With r2SCAN meta-GGA, we obtain for Y₂Ni₃Zn (space group P6₃/mmc) a Vzz(Y) of 0.49 ×10²¹ V/m², an asymmetry parameter of the electric field gradient at Y of 0.00, a Vzz(Ni) of -2.48 ×10²¹ V/m², an asymmetry parameter of the electric field gradient at Ni of 0.07, a Ni NQCC (absolute value) of 9.70 MHz and a highest pure quadrupole resonance frequency of nickel of 4.85 MHz.
Calculations on Sc₄Ag₃Ga (space group P4/mmm) with r2SCAN meta-GGA yield a Vzz(Ga) of -2.23 ×10²¹ V/m², an asymmetry parameter of the electric field gradient at Ga of 0.00, a Ga NQCC (absolute value) of 9.22 MHz and a highest pure quadrupole resonance frequency of gallium of 4.61 MHz.
With r2SCAN meta-GGA, we obtain for HfNbCu₂Si₄ (space group P4mm) a Vzz(Hf) of 1.90 ×10²¹ V/m², an asymmetry parameter of the electric field gradient at Hf of 0.00, a Hf NQCC (absolute value) of 155 MHz, a highest pure quadrupole resonance frequency of hafnium of 33.2 MHz, a Vzz(Nb) of -2.86 ×10²¹ V/m² and an asymmetry parameter of the electric field gradient at Nb of 0.00.
Calculations on SrAg2SnSe4 (space group I222) with r2SCAN+rVV10 yield a Vzz(Ag) of -12.4 ×10²¹ V/m², an asymmetry parameter of the electric field gradient at Ag of 0.71, a Vzz(Sr) of -1.89 ×10²¹ V/m², an asymmetry parameter of the electric field gradient at Sr of 0.08, a Sr NQCC (absolute value) of 13.9 MHz and a highest pure quadrupole resonance frequency of strontium of 2.32 MHz.
Calculations on In₂TiTa₂S₆ (space group C2/m) with r2SCAN meta-GGA yield a Vzz(In) of -21.7 ×10²¹ V/m², an asymmetry parameter of the electric field gradient at In of 0.43, an In NQCC (absolute value) of 406 MHz, a highest pure quadrupole resonance frequency of indium of 66.6 MHz, a Vzz(Ti) of -2.22 ×10²¹ V/m² and an asymmetry parameter of the electric field gradient at Ti of 0.89.
With r2SCAN meta-GGA, we obtain for ScMgRh₂ (space group P4/mmm) a Vzz(Sc) of 0.23 ×10²¹ V/m², an asymmetry parameter of the electric field gradient at Sc of 0.00, a Sc NQCC (absolute value) of 1.23 MHz, a highest pure quadrupole resonance frequency of scandium of 0.264 MHz, a Vzz(Mg) of 0.06 ×10²¹ V/m² and an asymmetry parameter of the electric field gradient at Mg of 0.00.
With r2SCAN meta-GGA, we obtain for Hf2RhSi2 (space group P4/mbm) a Vzz(Hf) of -13.2 ×10²¹ V/m², an asymmetry parameter of the electric field gradient at Hf of 0.53, a Hf NQCC (absolute value) of 1072 MHz, a highest pure quadrupole resonance frequency of hafnium of 223 MHz, a Vzz(Rh) of -7.11 ×10²¹ V/m² and an asymmetry parameter of the electric field gradient at Rh of 0.00.
With r2SCAN meta-GGA, we obtain for Y₃Zr₃NiTe₂ (space group P6̄2m) a Vzz(Ni) of 2.45 ×10²¹ V/m², an asymmetry parameter of the electric field gradient at Ni of 0.00, a Ni NQCC (absolute value) of 9.61 MHz, a highest pure quadrupole resonance frequency of nickel of 4.80 MHz, a Vzz(Te) of -11.7 ×10²¹ V/m² and an asymmetry parameter of the electric field gradient at Te of 0.00.
With r2SCAN+rVV10, we obtain for RbCaIBr₂ (space group P4mm) a Vzz(Br) of 8.22 ×10²¹ V/m², an asymmetry parameter of the electric field gradient at Br of 0.06, a Br NQCC (absolute value) of 61.3 MHz and a highest pure quadrupole resonance frequency of bromine of 30.7 MHz.
With r2SCAN+rVV10, we obtain for Ca₃Zn₂Bi₄ (space group C2/m) a Vzz(Zn) of 2.14 ×10²¹ V/m², an asymmetry parameter of the electric field gradient at Zn of 0.11, a Zn NQCC (absolute value) of 6.33 MHz and a highest pure quadrupole resonance frequency of zinc of 1.89 MHz.
With r2SCAN meta-GGA, we obtain for Rh₆In₂Sn₃B₂ (space group P6̄2m) a Vzz(Rh) of -6.93 ×10²¹ V/m², an asymmetry parameter of the electric field gradient at Rh of 0.61, a Vzz(In) of 9.73 ×10²¹ V/m², an asymmetry parameter of the electric field gradient at In of 0.00, an In NQCC (absolute value) of 182 MHz and a highest pure quadrupole resonance frequency of indium of 30.3 MHz.
Calculations on Sr₂Pd₃CuGa₄ (space group P4̄m2) with r2SCAN meta-GGA yield a Vzz(Sr) of 1.49 ×10²¹ V/m², an asymmetry parameter of the electric field gradient at Sr of 0.14, a Sr NQCC (absolute value) of 11.0 MHz, a highest pure quadrupole resonance frequency of strontium of 1.83 MHz, a Vzz(Cu) of 3.47 ×10²¹ V/m² and an asymmetry parameter of the electric field gradient at Cu of 0.00.
Calculations on Y₈Ge₃CTe₄ (space group R3̄m) with r2SCAN+rVV10 yield a Vzz(Ge) of 1.80 ×10²¹ V/m², an asymmetry parameter of the electric field gradient at Ge of 0.69, a Ge NQCC (absolute value) of 8.53 MHz, a highest pure quadrupole resonance frequency of germanium of 1.37 MHz, a Vzz(C) of 0.33 ×10²¹ V/m² and an asymmetry parameter of the electric field gradient at C of 0.00.
With r2SCAN meta-GGA, we obtain for CaGaSn (space group P3m1) a Vzz(Ca) of 0.89 ×10²¹ V/m², an asymmetry parameter of the electric field gradient at Ca of 0.00, a Ca NQCC (absolute value) of 0.876 MHz, a highest pure quadrupole resonance frequency of calcium of 0.188 MHz, a Vzz(Ga) of 3.80 ×10²¹ V/m² and an asymmetry parameter of the electric field gradient at Ga of 0.00.
Calculations on BiCdF₆ (space group P3̄1c) with r2SCAN meta-GGA yield a Vzz(F) of 13.9 ×10²¹ V/m² and an asymmetry parameter of the electric field gradient at F of 0.19.
Calculations on BaLaGa (space group P4/nmm) with r2SCAN meta-GGA yield a Vzz(Ba) of 5.19 ×10²¹ V/m², an asymmetry parameter of the electric field gradient at Ba of 0.00, a Ba NQCC (absolute value) of 29.6 MHz, a highest pure quadrupole resonance frequency of barium of 14.8 MHz, a Vzz(La) of -4.09 ×10²¹ V/m² and an asymmetry parameter of the electric field gradient at La of 0.00.
With r2SCAN meta-GGA, we obtain for Ni4AuGa3 (space group P4/mmm) a Vzz(Ni) of -2.66 ×10²¹ V/m², an asymmetry parameter of the electric field gradient at Ni of 0.22, a Ni NQCC (absolute value) of 10.4 MHz and a highest pure quadrupole resonance frequency of nickel of 5.25 MHz.
Calculations on Au3SnBi (space group P21/c) with r2SCAN meta-GGA yield a Vzz(Sn) of -6.62 ×10²¹ V/m², an asymmetry parameter of the electric field gradient at Sn of 0.36, a Vzz(Bi) of 10.1 ×10²¹ V/m², an asymmetry parameter of the electric field gradient at Bi of 0.95, a Bi NQCC (absolute value) of 103 MHz and a highest pure quadrupole resonance frequency of bismuth of 15.8 MHz.
With r2SCAN meta-GGA, we obtain for AgBiO₃ (space group C2/m) a Vzz(Ag) of 5.75 ×10²¹ V/m², an asymmetry parameter of the electric field gradient at Ag of 0.80, a Vzz(Bi) of 13.0 ×10²¹ V/m², an asymmetry parameter of the electric field gradient at Bi of 0.49, a Bi NQCC (absolute value) of 133 MHz and a highest pure quadrupole resonance frequency of bismuth of 21.7 MHz.
Calculations on BaCuAmSe₃ (space group Cmcm) with r2SCAN+rVV10 yield a Vzz(Ba) of 1.63 ×10²¹ V/m², an asymmetry parameter of the electric field gradient at Ba of 0.81, a Ba NQCC (absolute value) of 9.32 MHz, a highest pure quadrupole resonance frequency of barium of 5.14 MHz, a Vzz(Cu) of -1.45 ×10²¹ V/m² and an asymmetry parameter of the electric field gradient at Cu of 0.45.
Calculations on Sr₃Ag₂Si₄ (space group C2/m) with r2SCAN meta-GGA yield a Vzz(Ag) of 14.0 ×10²¹ V/m² and an asymmetry parameter of the electric field gradient at Ag of 0.54.
With r2SCAN meta-GGA, we obtain for YPd₂B (space group P6₂22) a Vzz(B) of 0.92 ×10²¹ V/m², an asymmetry parameter of the electric field gradient at B of 0.22, a B NQCC (absolute value) of 0.903 MHz and a highest pure quadrupole resonance frequency of boron of 0.455 MHz.
Calculations on Ba₂LaF₈ (space group Immm) with r2SCAN meta-GGA yield a Vzz(Ba) of -7.02 ×10²¹ V/m², an asymmetry parameter of the electric field gradient at Ba of 0.82, a Ba NQCC (absolute value) of 40.0 MHz, a highest pure quadrupole resonance frequency of barium of 22.1 MHz, a Vzz(La) of 11.0 ×10²¹ V/m² and an asymmetry parameter of the electric field gradient at La of 0.28.
With r2SCAN+rVV10, we obtain for C₆H₈BaO₁₀S₂ (space group P1̄) a Vzz(Ba) of -5.68 ×10²¹ V/m², an asymmetry parameter of the electric field gradient at Ba of 0.41, a Ba NQCC (absolute value) of 32.4 MHz and a highest pure quadrupole resonance frequency of barium of 16.6 MHz.
Calculations on RhPdGe₂ (space group Pmn2₁) with r2SCAN meta-GGA yield a Vzz(Rh) of -3.30 ×10²¹ V/m², an asymmetry parameter of the electric field gradient at Rh of 0.71, a Vzz(Pd) of 4.67 ×10²¹ V/m², an asymmetry parameter of the electric field gradient at Pd of 0.15, a Pd NQCC (absolute value) of 74.5 MHz and a highest pure quadrupole resonance frequency of palladium of 22.3 MHz.
With r2SCAN meta-GGA, we obtain for YCoC (space group P4/mmm) a Vzz(C) of -2.74 ×10²¹ V/m² and an asymmetry parameter of the electric field gradient at C of 0.00.
Calculations on Pd₃Cd₂In (space group Cmmm) with r2SCAN meta-GGA yield a Vzz(Cd) of -0.61 ×10²¹ V/m², an asymmetry parameter of the electric field gradient at Cd of 0.82, a Vzz(In) of -1.98 ×10²¹ V/m², an asymmetry parameter of the electric field gradient at In of 0.20, an In NQCC (absolute value) of 36.9 MHz and a highest pure quadrupole resonance frequency of indium of 6.13 MHz.
With r2SCAN+U, we obtain for SrCoF₆ (space group R3̄) a Vzz(Sr) of 1.48 ×10²¹ V/m², an asymmetry parameter of the electric field gradient at Sr of 0.00, a Sr NQCC (absolute value) of 10.9 MHz, a highest pure quadrupole resonance frequency of strontium of 1.82 MHz, a Vzz(Co) of 14.6 ×10²¹ V/m² and an asymmetry parameter of the electric field gradient at Co of 0.00.
With r2SCAN meta-GGA, we obtain for TiCoZn₂ (space group Pmmn) a Vzz(Ti) of 3.03 ×10²¹ V/m², an asymmetry parameter of the electric field gradient at Ti of 0.73, a Ti NQCC (absolute value) of 18.1 MHz, a highest pure quadrupole resonance frequency of titanium of 3.66 MHz, a Vzz(Co) of 2.54 ×10²¹ V/m² and an asymmetry parameter of the electric field gradient at Co of 0.60.
Calculations on Y₃Zn₂Ge₄ (space group C2/m) with r2SCAN meta-GGA yield a Vzz(Zn) of 3.35 ×10²¹ V/m², an asymmetry parameter of the electric field gradient at Zn of 0.59, a Zn NQCC (absolute value) of 9.87 MHz and a highest pure quadrupole resonance frequency of zinc of 2.79 MHz.
Calculations on VNICl3 (space group P-1) with r2SCAN+U+rVV10 yield a Vzz(V) of -11.3 ×10²¹ V/m², an asymmetry parameter of the electric field gradient at V of 0.05, a V NQCC (absolute value) of 14.2 MHz, a highest pure quadrupole resonance frequency of vanadium of 3.03 MHz, a Vzz(N) of 1.76 ×10²¹ V/m² and an asymmetry parameter of the electric field gradient at N of 0.30.
With r2SCAN meta-GGA, we obtain for Ni15Al4Sb (space group P4/mmm) a Vzz(Sb) of 6.41 ×10²¹ V/m², an asymmetry parameter of the electric field gradient at Sb of 0.00, a Sb NQCC (absolute value) of 84.2 MHz and a highest pure quadrupole resonance frequency of antimony of 25.3 MHz.